DFT results

atomic H adsorbed on Al/Ni-terminated NiAl(110) precovered with 3.7 (Cp) per nm², 1.64 nm² cell; rev-vdW-DF2; shortest interfacial H–Ni bond, adsorbate H to surface Ni: 1.70 Å; shortest interfacial H–Al bond, adsorbate H to surface Al: 1.95 Å